Simulation summary

Na2PdF in R-3m was studied in r2SCAN meta-GGA, where its volume equals 15.0 Å³/atom.
Within r2SCAN meta-GGA, BaHgGe in P63/mmc is found to have a formation energy of -0.62 eV/atom.